Computed values

BaIn2La2S7 [#55] by RPBE => a-axis lattice constant 11.906 angstrom, lattice parameter b 12.732 angstrom, lattice parameter c 4.133 angstrom
spinel CdCr2S4 by optB86b-vdW => a-axis lattice constant 10.240 angstrom; vs lab value: a = 10.243 Å (spinel)